Computed values

Formula & Case & Method & Remark & log10 of the forward rate constant from the adsorbed state (s⁻¹) at 250 °C \\
\hline
non-crystalline SiO2 with 4.1 surface OH groups per square nanometer & reaction O-H* + HfCpCl3 → O-HfCl3* + CpH (HfCpCl3 = trichloro(cyclopentadienyl)hafnium) at a full inhibitor layer of (dimethylamino)trimethylsilane (bound by SiMe3(NMe2) + H* → SiC3H9* + C2H7N; 2.8 per nm²), 1.45 nm² cell, gas at 10 Pa & transition-state theory on ωB97M-V//r2SCAN+rVV10 & not checked against measurements; a higher saddle may lie on the way; one patch of a glass that a learned potential made; the slab has a lower form; with estimated vibrations & -15.7 \\